DFT results

According to MACE-MPA-0 (machine-learned potential), HfO6Pb2Zr [R-3, #148] (remark: doubtful: the cell and its end members may not have kept one structure) has a ΔH_mix relative to PbZrO3 (R-3c) and PbHfO3 (R-3c) of 0.493 meV/atom.